## La2Rh3 (Fdd2)
r2SCAN results
L* value: 80
colour parameter a*: 0.00
b* (CIELAB color): 1
chroma C*: 1

## Cr$_{3}$N$_{2}$ (No. 139)
r2SCAN results
L* value: 75
colour parameter a*: -1
b* (CIELAB color): 3
chroma C*: 3